1. CHF₃ on hydroxylated anatase TiO₂(001) with 4.7 terminal OH per nm², molecular adsorption, coverage 0.78 nm⁻²: r2SCAN+rVV10 (remark: the real surface's reconstruction is left out) shortest nonbonded distance from adsorbate F to surface Ti 3.17 Å, largest change in C-F bond length on adsorption 0.018 Å, largest change in C-H bond length on adsorption -0.002 Å